the second intermediate in the aqueous cleavage of the Si-N bond of Si(NH2)3-NH2 (a cluster model of silicon nitride) by OH⁻, 1 further explicit water, etchant at 1 mol/L, associative path; at this point: adduct | ωB97M-V/SMD//B3LYP-D4 | WBI(Si–N_leaving): 0.74 | IAO atomic charge at the Si centre: 1.71 e | net atomic charge of the leaving N from IAO population analysis: -1.06 e | Wiberg bond index of the newly formed Si–O bond: 0.56
bare Pt(111), surface Pt atom (bonded to 9 Pt, and to Si of the adsorbate; 0.1 Å above the adsorbate-free surface's top heavy atom; one of 2 alike) beside the adsorbed product of the step SiH2Cl* → SiH2* + Cl* (earlier: SiH2Cl2 dissociates at its bond to Cl), coverage 0.94 per nm² | r2SCAN ΔSCF on r2SCAN+rVV10 geometries (remark: its lab check passed, but had no case like this; the program warned about the relaxation's electronic state; the product may have lower forms) | EB(Pt 4f7/2) (EF = 0, calibrated to one experimental line): 71.41 eV | EB(Pt 4f7/2) − EB(substrate Pt 4f7/2): 0.34 eV | ΔBE_initial(Pt 4f7/2) vs. substrate peak: -0.10 eV | Pt 4f7/2 core-level shift from the substrate line (final-state part only): 0.44 eV